DFT results

Compound, System, Method, Remark, Result
one CH4 molecule on free-standing monolayer h-BN with a ten-atom hole (two fused rings) whose 8 rim atoms each carry one H, "the relaxed defect's two sides differ, and one is called the upper, in its physisorption well on the way out below", r2SCAN+rVV10, -, largest displacement of an atom of the sheet 0.51 Å; net spin moment 0.00 μB
one NH3 molecule on free-standing graphene with a six-atom hole (one ring), dissociated and chemisorbed, r2SCAN+rVV10, "one such state, which may not be the lowest", largest displacement of an atom of the sheet 0.26 Å; net spin moment 0.00 μB; size of the largest atomic moment that opposes the main one (in its PAW sphere) 0.55 μB; size of the largest atomic moment (in its PAW sphere) 0.55 μB
"one HF molecule on free-standing monolayer 1H-WSe2 with two Se vacancies, one in each face and as close as they can be", dissociated and chemisorbed, r2SCAN+rVV10, "one such state, which may not be the lowest", largest displacement of an atom of the sheet 0.25 Å; net spin moment 0.00 μB
individual Ne atom on a suspended single-layer h-BN membrane with an isolated boron monovacancy, at the transition state for passing through, r2SCAN+rVV10, -, largest displacement of an atom of the sheet 1.06 Å; deformation energy of the sheet 1.42 eV; net spin moment 1 μB; size of the largest atomic moment that opposes the main one (in its PAW sphere) 0.66 μB; size of the largest atomic moment (in its PAW sphere) 0.66 μB
"one H2O molecule on free-standing monolayer 1H-WS2 with two S vacancies, one in each face and as close as they can be", in its physisorption well, r2SCAN+rVV10, the molecule can also react with the sheet, largest displacement of an atom of the sheet 0.01 Å; net spin moment 0.00 μB